Simulation summary

BaVN2 [P4/nmm, no. 129] | r2SCAN | calculated band gap 0.00 eV
ZrRh2Cu [P4/mmm, no. 123] | r2SCAN | formation energy -0.65 eV per atom
Na5Ga2 [R-3m, no. 166], on the lattice of Na5Sn2 | BEEF-vdW | density of states within about 0.2 eV of the Fermi level 0.548 states/eV per atom
2H-WTe2 [P63/mmc] | rVV10 | volume 26.6 Å³ per atom
InAl3N3P [Pm, no. 6] | r2SCAN | volume 13.6 Å³ per atom
Ti6Si2C [P-62m, no. 189] | r2SCAN | density 4.654 g/cm³ | mean distance to the nearest neighbour 2.465 Å | lattice constant a 6.710 Å | lattice constant c 3.252 Å | mean distance from the Si site to its 9 nearest neighbours 2.620 Å
Y2O2ClBr [P4mm, no. 99] | PBEsol | mean electron effective mass 0.76 electron masses
WNi [P4/mmm, no. 123], on the lattice of WIr | vdW-DF2 | density of states within about 0.2 eV of the Fermi level 1.081 states/eV per atom | mean Fermi velocity 3.581 10⁵ m/s | largest spin moment on one atom 0.000 μB
Cd2Pb2PSb3 [C2, no. 5] | PBEsol | formation energy 0.13 eV per atom
KTaN2 [I-42d] | PBEsol | lowest optical phonon at the zone centre (negative if imaginary) 79.32 cm⁻¹ | mean electronic relative permittivity 5.568 | long-wavelength refractive index (mean over directions) 2.360 | birefringence (extraordinary less ordinary index) 0.069
Ba2Zn3Si [P-6m2, no. 187] | PET-OMAD-S (machine-learned potential) | bulk modulus 39 GPa
Ga5AlPAs5 [P3m1, no. 156] | PBEsol | mean electron effective mass 0.09 electron masses